gas-phase dissociative ionization e⁻ + SbCl2(NEt2) → SbCl(NEt2)⁺ + Cl + 2 e⁻ by B2GP-PLYP-D3(BJ)//ωB97X-D3(BJ) (remark: not checked against measurements) => 0 K thermochemical threshold energy 9.99 eV
Ti(NMe2)4 adsorbed on bare θ-TaN(0001), ending in Ta, coverage 1.12 per nm², reacted: split into TiC8H23N4 (on Ta) and H (on Ta), 2 C-H bonds opened and 1 Ti-H bond formed by vdW-DF2 (remark: the same calculation in r2SCAN+rVV10 missed its lab check; the surface is metastable, as it has a lower form; other products may be lower) => energy of reactive adsorption from the gas phase, negative for exothermic adsorption -3.66 eV
dissociation of adsorbed CH₂N into adsorbed HCN and H on the Al/Ru-terminated RuAl(110) surface by harmonic transition-state theory on RPBE//rev-vdW-DF2 => log₁₀ of the forward rate constant kf (s⁻¹) at 200 °C 5.8, log₁₀ of the forward rate constant kf (s⁻¹) at 300 °C 7.1, log₁₀ of the forward rate constant kf (s⁻¹) at 400 °C 8.0, log10 of the site-normalized backward rate constant in s⁻¹ at unit coverages, 300 °C 3.9
amorphous indium zinc oxide with an atomic In:Zn ratio of 5:1, O atom (bonded to 2 In and 1 Zn at 1.93 to 2.14 Å), defect-free, quenched sample 4 by r²SCAN with semicore states (remark: such values missed their lab check; a learned potential made the glass) => ¹⁷O C_Q 1.81 MHz
conversion of CH₃COOH and Si(OH)₂(CH₃)(OSiH₃) to Si(OH)₂(CH₃)(OC(O)(CH₃)) and SiH₃(OH) in aqueous medium, undissociated molecules at 1 mol/L in pure water, no explicit solvent by PBE0-D3(BJ)/SMD//B3LYP-D4 (remark: checked against only a few measurements) => reaction free energy at 25 °C 24.2 kJ mol⁻¹
[Sn(C₆H₆O₇)(H₂O)]⁰(aq), distorted seesaw, singlet, ligand bound by 1 alcohol OH and 2 carboxyl O, protonated at carboxyl O and coordinated alcohol O; ligand, in any protonation state: citrate by ωB97M-V/SMD//B3LYP-D4 with no outer waters => IAO charge on Sn 1.18 e, ligand IAO charge, citrate -1.31 e, IAO-derived charge of the aquo ligand 0.13 e, charge of the most positive hydrogen atom in the intrinsic atomic orbital basis 0.433 e
half-reaction [WOF₃(H₂O)₂](aq) + H⁺(aq) + e⁻ ⇌ [WF₃(OH)(H₂O)₂](aq) by r²SCAN-D4/SMD//B3LYP-D4 with 12 explicit outer waters (remark: the method's mean absolute error on like measurements is 0.30 V) => E°_red (vs. SHE) -1.01 V
monoclinic HfO₂(1̄11) hydroxylated to 2.3 bridged and 2.3 terminal OH groups/nm², surface Hf atom (bonded to H and 6 O; 1.6 Å below the adsorbate-free surface's top heavy atom; one of 2 alike) beside the adsorbed product of the step O-H* + SiH3(NSi2H6) → O-SiH3* + disilazane, coverage 0.76 per nm² by r²SCAN+rVV10 (remark: the product may have lower forms) => Hf–H bond length 2.01 Å, minimum Hf–O bond length 2.01 Å, largest bonded Hf–O distance 2.22 Å
ZnTe (#216), Fe_Zn defect, neutral, 4 unpaired electrons, 1e20 defects/cm³, 300 K, relaxation-time approximation by r²SCAN + T-matrix and Boltzmann transport (remark: this method missed its lab check; leaves out scattering by the defect's spin or reorientation) => phonon frequency f_50 at 50% of the accumulated κph 0.99 THz, phonon mean free path at 50% cumulative thermal conductivity 350 nm
vacuum-separated ZrO₂ (101) slab containing 6 cation planes and constructed from the tetragonal structure (space group P42/nmc), indexed on a 3.6 × 3.6 × 5.2 Å cell, bare, doped with 1 Ce for Zr per 45 Å² cell, dopants in the outermost cation layer by r²SCAN+rVV10 (remark: not checked against measurements; the k-mesh can miss a band edge) => E_vac − E_VBM at the surface closest to the dopants 6.79 eV, far-side ionization potential (IP) 7.14 eV, EEA at the dopant-side face 4.76 eV, EEA at the face opposite the dopant side 5.11 eV, theoretical bandgap (counting any surface states) 2.03 eV
the gas-phase protolysis SiBr3F + HF → SiBr2F2 + HBr by PW6B95-D3(BJ)//ωB97X-D3(BJ) (remark: the same calculation in ωB97M-V missed its lab check on activation energies) => enthalpy of the singlet transition state relative to the separated reactants at 298 K 104.5 kJ mol⁻¹
layered hexagonal AlN alloyed with Ga and Y (16.7% and 16.7% of the cation sublattice, respectively), flat layers imposed, stress-free, one quasi-random Al32Ga8Y8N48 cell by r2SCAN meta-GGA (remark: not checked against measurements) => energy relative to the wurtzite-type (B4) structure 270.2 meV per formula unit
ordered AlSb₀.₇₅As₀.₂₅ (#215), Ruᵢ defect, an ordered alloy by DD-RSH-CAM (remark: a lower state may be missing; spin-orbit coupling matters here, and is left out; less sure for a partly filled d or f shell; this method missed its lab check) => donor level (+1/0) above Ev 0.51 eV, donor ionization energy (+1/0) 0.96 eV
gas-phase dissociative electron attachment e⁻ + Cu(nacnac)(C2H4) → Cu(C2H4)⁻ (as loosely held pieces) + nacnac, nacnac: N,N'-dimethyl-2,4-pentanediiminato by B2GP-PLYP-D3(BJ)//ωB97X-D3(BJ) (remark: not checked against measurements; spin-contaminated) => 0 K thermochemical threshold energy 4.16 eV
single Zn atom adsorbed at the B step edge (triangular microfacet) of Al(111) by transition-state theory on PBEsol with r²SCAN+rVV10's prefactor (remark: the same calculation in r2SCAN+rVV10 missed its lab check on barriers; only a scale, as the barrier is under 3 kT) => terrace site-to-site jump frequency per path at 100 °C 1.3e+11 s⁻¹, terrace site-to-site jump frequency per path at 250 °C 2.8e+11 s⁻¹, terrace site-to-site jump frequency per path at 400 °C 4.3e+11 s⁻¹
amorphous-phase ZrF₄, reaction Zr* + 4 F* + 4 C2H6(g) → Zr vacancy + Zr(C2H5)4(g) + 4 HF(g) at a top Zr atom (originally bonded to 6 F), 1.39 nm² cell by r²SCAN+rVV10 (remark: this method missed its lab check on which materials etch; one site of one small amorphous model) => energy change of the overall reaction per etched atom 13.27 eV
clean Si(001)-2×1 with −1.5% in-plane biaxial strain, neutral Pb atom on Si's site, 2.29 nm² cell by RPBE//r²SCAN+rVV10 (remark: r2SCAN+rVV10 missed its lab check) => segregation energy to the 6th atomic layer from the 9th (negative = energetically favored) -0.04 eV
CCTBA adsorbate on a pristine palladium(111) surface, coverage 0.61 per nm², intact by vdW-DF2 (remark: the same calculation in r2SCAN+rVV10 missed its lab check; partly dissociated, with a bond stretched by over 18%) => adsorption energy E_ads (negative = exothermic) -2.21 eV
an O vacancy with added H near the interface of amorphous Al2O3 on SnO(001), 1.1 Å into the amorphous Al2O3 from interface 1 by HSE06+D3(BJ) (remark: one site in one model; a nearby site is lower; a lower state of another sort isn't counted; not checked against measurements) => H binding energy (positive if bound) relative to interstitial H 4.9 Å into amorphous Al₂O₃, Fermi level at the VBM of SnO 0.49 eV, H dissociation energy to an interstitial site 4.9 Å into a-Al₂O₃, midgap EF of SnO (positive if bound) 0.49 eV, H binding energy (positive if bound) relative to interstitial H 4.9 Å into amorphous Al₂O₃, Fermi level at the CBM of SnO 0.49 eV
CoSi₂ (#225), Pdᵢ defect by PBEsol on r²SCAN geometries (remark: not checked against measurements; it pushes an atom of Co off its site) => solution energy of Pd relative to bulk Pd -0.23 eV
CH₂CHCH* → CH₂CCH* + H* on the Al-terminated Ni₂Al₃(101̄1) surface by r²SCAN+rVV10//rev-vdW-DF2 (remark: the same calculation in rev-vdW-DF2 missed its lab check) => reaction barrier measured from the adsorbed reactant 1.16 eV
clean InP(110), F atom (in F5W; bonded to W; F-W 1.90 Å; one of 4 alike) of the adsorbed product of the step WF6 → WF5* + F*, coverage 0.68 per nm² by r²SCAN on r²SCAN+rVV10 geometries (remark: the product may have lower forms; less sure, as electrons probably drifted into a level that the hole pulls down) => q_Bader(F) with the core hole (hole charge included) -0.01 e, adsorbate's uptake of Bader electrons in response to core ionisation (overstates the charge transfer) 0.43
vacuum-separated HfO₂ (101) slab containing 6 cation planes and constructed from the tetragonal structure (space group P42/nmc), indexed on a 3.6 × 3.6 × 5.2 Å cell, with 2 H2O taken up on each face, doped with 1 Ti for Hf per 45 Å² cell, dopants in the second cation layer at the face with the lower vacuum level before doping by PBEsol on r²SCAN+rVV10 geometries (remark: the same calculation in r2SCAN+rVV10 missed its lab check; the doped film is only metastable) => segregation energy, E(Ti at this site) − E(Ti at film center) -0.133 eV per Ti
(2×2)-O_hcp/Ru(0001) at θ_O = 0.25, C atom (in C2H5; bonded to 3 H and C) of reacted ZnEt2 (split into C2H5Zn (on Ru) and C2H5 (on Ru)), coverage 0.57 per nm² by r²SCAN+rVV10 (remark: other products may be lower) => minimum C–H bond length 1.09 Å, largest bonded C–H distance 1.13 Å, bond length d(C-C) 1.51 Å, z coordinate relative to the highest non-hydrogen atom of the slab without adsorbate 1.4 Å